Calculated properties

We ran CCSD(T)//PBE0-D3(BJ) on the gas-phase reaction Ir(CO)3(NO) → Ir(CO)2(NO) + CO (remark: not checked against measurements) and found that its bond-breaking enthalpy at 298 K is 113.2 kJ/mol.
We ran ωB97M-V//PBE0-D3(BJ) on the gas-phase reaction WOCl4(OH2) → WOCl4 + H2O (remark: this method missed its lab check) and found that its bond-breaking enthalpy at 298 K is 60.6 kJ/mol, its ΔG (298 K, 1 bar) is 23 kJ/mol, its ΔG (500 K, 1 bar) is -3 kJ/mol and its ΔG (700 K, 1 bar) is -28 kJ/mol.
When the gas-phase reaction Ru(Me-amd)3 → Ru(Me-amd)2 + Me-amd (Me-amd: N,N'-dimethylacetamidinato) is calculated with ωB97M-V//PBE0-D3(BJ) (remark: not checked against measurements), the bond-breaking enthalpy at 298 K is 263.9 kJ/mol, the ΔG (298 K, 1 bar) is 203 kJ/mol, the ΔG (500 K, 1 bar) is 158 kJ/mol and the ΔG (700 K, 1 bar) is 112 kJ/mol.
We ran PBE0-D3(BJ) on the gas-phase reaction ReI6 → ReI5 + I (remark: the functionals disagree widely; a species has a lower, rearranged form) and found that its bond-breaking enthalpy at 298 K is 35.5 kJ/mol and its entropy change of the reaction at 298 K and 1 bar is 123 J/(mol K).
When the gas-phase reaction CuCp(thf) → CuCp + THF (thf: tetrahydrofuran) is calculated with r2SCAN-D4//PBE0-D3(BJ) (remark: this method missed its lab check), the bond-breaking enthalpy at 298 K is 127.9 kJ/mol.
We ran PBE0-D3(BJ) on the gas-phase reaction Pt(C5Me5)Me3 → Pt(C5Me5)Me2 + Me (remark: not checked against measurements) and found that its bond-breaking enthalpy at 298 K is 210.6 kJ/mol and its entropy change of the reaction at 298 K and 1 bar is 173 J/(mol K).
We ran CCSD(T)//PBE0-D3(BJ) on the gas-phase reaction WF5(NiPr2) → WF5 + NiPr2 (remark: not checked against measurements) and found that its bond-breaking enthalpy at 298 K is 311.0 kJ/mol.
We ran CCSD(T)//PBE0-D3(BJ) on the gas-phase reaction As(NCO)3 → As(NCO)2 + NCO (remark: not checked against measurements) and found that its bond-breaking enthalpy at 298 K is 316.1 kJ/mol.
We ran PBE0-D3(BJ) on the gas-phase reaction GaCl3(thf) → GaCl3 + THF (thf: tetrahydrofuran) (remark: this method missed its lab check) and found that its bond-breaking enthalpy at 298 K is 110.4 kJ/mol and its entropy change of the reaction at 298 K and 1 bar is 160 J/(mol K).
We ran CCSD(T)//PBE0-D3(BJ) on the gas-phase reaction Sc(tBu)3 → Sc(tBu)2 + tBu (remark: not checked against measurements) and found that its bond-breaking enthalpy at 298 K is 269.8 kJ/mol.
We ran PBE0-D3(BJ) on the gas-phase reaction BCl2(NEtMe) → BCl(NEtMe) + Cl (remark: not checked against measurements) and found that its bond-breaking enthalpy at 298 K is 493.9 kJ/mol and its entropy change of the reaction at 298 K and 1 bar is 143 J/(mol K).
When the gas-phase reaction Ir(EtCp)(C2H4)2 → Ir(C2H4)2 + EtCp is calculated with ωB97M-V//PBE0-D3(BJ) (remark: not checked against measurements), the bond-breaking enthalpy at 298 K is 351.7 kJ/mol, the ΔG (298 K, 1 bar) is 291 kJ/mol, the ΔG (500 K, 1 bar) is 249 kJ/mol and the ΔG (700 K, 1 bar) is 206 kJ/mol.
When the gas-phase reaction AsF2 → AsF + F is calculated with CCSD(T)//PBE0-D3(BJ), the bond-breaking enthalpy at 298 K is 434.1 kJ/mol.
When the gas-phase reaction ZnMeI → ZnI + Me is calculated with r2SCAN-D4//PBE0-D3(BJ) (remark: the same calculation in ωB97M-V missed its lab check), the bond-breaking enthalpy at 298 K is 281.4 kJ/mol.
We ran ωB97M-V//PBE0-D3(BJ) on the gas-phase reaction Pt(CO)3(PH3) → Pt(CO)3 + PH3 (remark: not checked against measurements) and found that its bond-breaking enthalpy at 298 K is 58.4 kJ/mol, its ΔG (298 K, 1 bar) is 15 kJ/mol, its ΔG (500 K, 1 bar) is -16 kJ/mol and its ΔG (700 K, 1 bar) is -47 kJ/mol.
When the gas-phase reaction BMe2(SH) → BMe2 + SH is calculated with CCSD(T)//PBE0-D3(BJ) (remark: not checked against measurements), the bond-breaking enthalpy at 298 K is 454.7 kJ/mol.
When the gas-phase reaction TaCl3(NH2)2 → TaCl3(NH2) + NH2 is calculated with CCSD(T)//PBE0-D3(BJ) (remark: not checked against measurements), the bond-breaking enthalpy at 298 K is 359.1 kJ/mol.
We ran ωB97M(2)//PBE0-D3(BJ) on the gas-phase reaction TeCl(NHMe) → TeCl + NHMe (remark: not checked against measurements; spin-orbit coupling is treated only roughly) and found that its bond-breaking enthalpy at 298 K is 222.9 kJ/mol.
We ran r2SCAN-D4//PBE0-D3(BJ) on the gas-phase reaction AlMe2Ph → AlMe2 + Ph (remark: not checked against measurements) and found that its bond-breaking enthalpy at 298 K is 361.5 kJ/mol.
When the gas-phase reaction NbF5(AsH3) → NbF5 + AsH3 is calculated with r2SCAN-D4//PBE0-D3(BJ) (remark: not checked against measurements), the bond-breaking enthalpy at 298 K is 33.2 kJ/mol.
We ran r2SCAN-D4//PBE0-D3(BJ) on the gas-phase reaction TiH(OMe)3 → TiH(OMe)2 + OMe (remark: not checked against measurements) and found that its bond-breaking enthalpy at 298 K is 425.9 kJ/mol.
We ran ωB97M-V//PBE0-D3(BJ) on the gas-phase reaction InH3 → InH2 + H (remark: not checked against measurements) and found that its bond-breaking enthalpy at 298 K is 303.3 kJ/mol, its ΔG (298 K, 1 bar) is 268 kJ/mol, its ΔG (500 K, 1 bar) is 243 kJ/mol and its ΔG (700 K, 1 bar) is 217 kJ/mol.
We ran r2SCAN-D4//PBE0-D3(BJ) on the gas-phase reaction ZnMe(NEtMe) → Zn(NEtMe) + Me (remark: the same calculation in ωB97M-V missed its lab check) and found that its bond-breaking enthalpy at 298 K is 295.0 kJ/mol.
We ran CCSD(T)//PBE0-D3(BJ) on the gas-phase reaction WCl3(NH2)3 → WCl2(NH2)3 + Cl and found that its bond-breaking enthalpy at 298 K is 231.7 kJ/mol.
We ran CCSD(T)//PBE0-D3(BJ) on the gas-phase reaction NbCl4(OEt) → NbCl4 + OEt (remark: not checked against measurements) and found that its bond-breaking enthalpy at 298 K is 334.1 kJ/mol.
We ran r2SCAN-D4//PBE0-D3(BJ) on the gas-phase reaction MnCp(CO)2(CNMe) → MnCp(CO)(CNMe) + CO (CNMe: methyl isocyanide) (remark: this method missed its lab check) and found that its bond-breaking enthalpy at 298 K is 230.1 kJ/mol.
When the gas-phase reaction ReBr → Re + Br is calculated with CCSD(T)//PBE0-D3(BJ) (remark: a ground state's spin is unsure), the bond-breaking enthalpy at 298 K is 229.6 kJ/mol.
When the gas-phase reaction Ni(CO)3(CNMe) → Ni(CO)2(CNMe) + CO (CNMe: methyl isocyanide) is calculated with ωB97M(2)//PBE0-D3(BJ) (remark: this method missed its lab check), the bond-breaking enthalpy at 298 K is 154.4 kJ/mol.
We ran ωB97M-V//PBE0-D3(BJ) on the gas-phase reaction AlEt3(SMe2) → AlEt3 + Me2S (remark: this method missed its lab check) and found that its bond-breaking enthalpy at 298 K is 73.8 kJ/mol, its ΔG (298 K, 1 bar) is 24 kJ/mol, its ΔG (500 K, 1 bar) is -10 kJ/mol and its ΔG (700 K, 1 bar) is -43 kJ/mol.
We ran CCSD(T)//PBE0-D3(BJ) on the gas-phase reaction ScCl3(PMe3) → ScCl3 + PMe3 (remark: not checked against measurements) and found that its bond-breaking enthalpy at 298 K is 155.9 kJ/mol.
When the gas-phase reaction PtBr3 → PtBr2 + Br is calculated with PBE0-D3(BJ) (remark: not checked against measurements; spin-orbit coupling is treated only roughly), the bond-breaking enthalpy at 298 K is 157.5 kJ/mol and the entropy change of the reaction at 298 K and 1 bar is 97 J/(mol K).
We ran ωB97M-V//PBE0-D3(BJ) on the gas-phase reaction Ir(dmae)3 → Ir(dmae)2 + dmae (dmae: 2-dimethylaminoethoxo) (remark: not checked against measurements; the functionals disagree widely) and found that its bond-breaking enthalpy at 298 K is 229.0 kJ/mol, its ΔG (298 K, 1 bar) is 150 kJ/mol, its ΔG (500 K, 1 bar) is 99 kJ/mol and its ΔG (700 K, 1 bar) is 48 kJ/mol.